Computed values

When H solute atom at the [1-10]-axis Σ11 symmetric tilt CSL boundary on the (113) plane of fcc Au (one segregated atom for every 0.71 nm² of boundary) is calculated with r2SCAN meta-GGA (remark: not checked against measurements), the ΔE<sub>seg</sub>,FS of an interstitial solute from bulk Au, no solute repositioning after cleavage (negative if bound) is -0.74 eV.